Calculated properties

According to PBEsol, CoGe2 (cobalt digermanide) in P4_2/mnm, no. 136 (+3% (001) biaxial strain) has a volume of 16.7 Å³ per atom. According to PBEsol, Fe2Mn in P-3m1 (remark: without LO-TO splitting) has a highest zone-center phonon of 290 cm⁻¹. According to PBEsol+DMFT, Hf2VS2Se4 in P-3m1 has a largest lasting moment of a d shell in the paramagnet of 0.991 μB, a largest instantaneous moment of a d shell of 1.993 μB and a mass enhancement of the quasiparticles of 1.954. According to sX-LDA, InAl3As4 in Fmm2 has a calculated band gap of 1.81 eV. According to r2SCAN, BaRhO6Cl in P312, no. 149 (remark: doubtful: two programs disagree under PBEsol) has a volume of 13.7 Å³ per atom. At the PBEsol level, the iron iridium selenide FeIrSe3 in Cmc2_1, no. 36 shows a density of 9.630 g/cm³, a mean distance to the nearest neighbour of 2.363 Å, a lattice constant a of 3.546 Å, a lattice constant b of 19.03 Å, a lattice constant c of 4.957 Å and a mean distance from the Ir site to its 7 nearest neighbours of 2.547 Å. At the evGW0@r2SCAN level, ordered Y3Sc0.5In0.5N4 in P2/m, no. 10 (under uniaxial strain of +0.8% in the [100] direction) shows a calculated smallest direct gap of 1.090 eV. According to r2SCAN, the lithium indium nickel fluoride Li2InNiF8 in Cmmm, no. 65 has a volume of 11.0 Å³ per atom. According to rVV10, C10H8BrN3O2 in P2_1/m, no. 11 (remark: doubtful: the k-points may have missed a band edge, or a crossing of bands) has a hole mass (harmonic mean over directions) of 4.748 m_e. At the HSE06 level, CaTa2O6 (calcium metatantalate) in C2/m, no. 12 shows a calculated band gap of 5.82 eV. Experiment gives CaTa2O6 (phase not stated) a band gap of 4.0 eV. According to PET-OMat-S (machine-learned potential), BaMoAsO6 in P-31c, no. 163 has a transverse speed of sound in a polycrystal of 2.728 km/s and an elastic Debye temperature of 368.1 K. According to MACE-MPA-0 (machine-learned potential), ordered Cd0.25Mg0.75Te in Pmm2, no. 25 has a shear modulus (Hill average) of 11.79 GPa, a Young's modulus (Hill average) of 31.65 GPa, a Poisson's ratio (Hill average) of 0.343, a longitudinal speed of sound in a polycrystal of 3.455 km/s, a transverse speed of sound in a polycrystal of 1.690 km/s and an elastic Debye temperature of 172.8 K. According to HSE12s, Co2V2O7 in C2/c has a hole mass (harmonic mean over directions) of 2.663 m_e and a largest spin moment on one atom of 2.662 μB. At the r2SCAN level, the strontium silver copper fluoride SrAg2CuF8 in I-4, no. 82 shows a density of 5.454 g/cm³, a mean distance to the nearest neighbour of 2.023 Å, a lattice constant a of 5.799 Å, a lattice constant c of 9.396 Å and a mean distance from the Sr site to its 8 nearest neighbours of 2.535 Å. According to MACE-MPA-0 (machine-learned potential), RuW3Ni2Co2Al8 in Fmmm, no. 69 (remark: doubtful: it relaxed to a cell whose proportions differ from the given one's by over 8%) has a volume of 13.3 Å³ per atom. At the RPA@r2SCAN level, SrPtSn2Ge in I4mm shows a formation energy of -0.62 eV per atom.